Calculations on hexagonal Hf₄₀Sc₇Li (P6̄2m, #189) (NM calculation) with r²SCAN yield a formation enthalpy of 0.02 eV atom⁻¹.